Computed values

[PBEsol] LuScOsPt (F-43m, no. 216): average volume per atom = 17.5 Å3/atom
[anisotropic Eliashberg theory in PBEsol] InGe7 (P-43m, no. 215): T_c obtained by solving the anisotropic Eliashberg equations = 1.6 K
[r2SCAN] KNaGeF6 (P312, no. 149): E_form = -2.95 eV atom⁻¹
[r2SCAN] Ca2Ag2Be15 (R-3m, no. 166): E_form = 0.10 eV atom⁻¹
[optB86b-vdW] CsHgSb (P-6m2, no. 187): computed VBM–CBM gap = 0.00 eV
[r2SCAN] NaCa(CN2)(N3) (P2/m, no. 10): E_form = -0.55 eV atom⁻¹
[HSE06] KBi2NbO6 (P-3): total magnetic moment per atom = 0.00 μ_B/atom
[PBEsol] Sr2RuRh3 (R-3m, no. 166): crystallographic density D_x = 8.74 g/cc, density of states at the Fermi level = 1.09 per eV per atom
[r2SCAN] Sc2Ge2O7 (I-42d): crystallographic density D_x = 5.20 g/cc, energy above the convex hull of competing phases = -8 meV atom⁻¹, energy of cohesion = 6.02 eV atom⁻¹
[r²SCAN+rVV10] SbCO2I3 (P4/mmm, no. 123): E_form = -0.67 eV atom⁻¹
[PBEsol] Pd3CdPbS2 (R-3m, no. 166): resistivity of a square wire of width 8 nm at 300 K = 75.1 micro-ohm cm
[DD-r²SCANH with spin-orbit coupling] Sr2PH (R-3m, no. 166): excess of the smallest direct bandgap over the fundamental bandgap at the DD-r2SCANH level = 0.11 eV
[HSE06] BaSnSbH (R3m, no. 160): E_form = -0.55 eV atom⁻¹
[r2SCAN] La2ReO5 (I4/m, no. 87): E_form = -3.07 eV atom⁻¹
[PET-OMAD, harmonic, on a structure that the potential relaxed and DFT didn't] PtGe (P6_3/mmc, no. 194): frequency of the softest zone-centre optic mode with a machine-learning interatomic potential (negative when imaginary) = 55 cm⁻¹, MLIP highest zone-center phonon frequency without the non-analytical correction = 203 cm⁻¹, lowest vibrational wavenumber among modes that double the unit cell (machine-learned force field, negative when imaginary) = -43 cm⁻¹, imaginary soft-mode frequency from an ML potential (most negative value, 0 if none) = -43 cm⁻¹, highest phonon frequency from a machine-learned interatomic potential = 230 cm⁻¹
[r2SCAN] Ba8PbP4 (I-4, no. 82): crystallographic density D_x = 4.75 g/cc, energy of cohesion = 3.55 eV atom⁻¹, density of states at the Fermi level = 0.554 per eV per atom
[r2SCAN] CdAl2O4 (I-4, no. 82): total magnetic moment per atom = 0.00 μ_B/atom
[r²SCAN+rVV10] MgAl2Cl6 (R-3, no. 148): average volume per atom = 26.0 Å3/atom
[r2SCAN] LiBF4 (Cmcm, no. 63): energy above the convex hull of competing phases = 8 meV atom⁻¹
[PBEsol] Cs3PO4 (R3m, no. 160): E_form = -2.19 eV atom⁻¹ [observed: Cs3PO4 (Pnma): formation enthalpy -1909 kJ/mol (298 K)]
[HSE06] LiSrP (P-6m2): optical permittivity ε_opt = 6.89, lowest optical phonon frequency ω_opt(Γ) = 132 cm⁻¹, maximum zone-center phonon frequency with LO-TO splitting = 466 cm⁻¹
[phonons alone in PBEsol, at 300 K] Y2Ni2In (Cmmm, no. 65): electron mean free path at 300 K = 8.2 nm
[r2SCAN] CaTiO2 (P-6m2, no. 187): average volume per atom = 11.1 Å3/atom
[r2SCAN] Hf2Rh (Fd-3m): average volume per atom = 19.4 Å3/atom